Simulation summary

| Formula | System | Method | Remark | Nuclear quadrupole coupling constant C_Q of ¹⁷O [MHz] |
|---|---|---|---|---|
| low-density a-InGaZnO4 (ρ = 5.53 g/cm³) | O atom (bonded to 2 In and 1 Zn; to 3 In without the defect; 1.62 Å from the defect) at an O vacancy (charge +2; the missing O was bonded to 1 In, 1 Ga and 1 Zn; nearest metals Zn at 2.4 Å, In at 2.5 Å, Ga at 2.7 Å, Zn at 3.0 Å and In at 3.2 Å) | HSE06 on r2SCAN geometries | such values missed their lab check; a learned potential made the glass | -5.84 |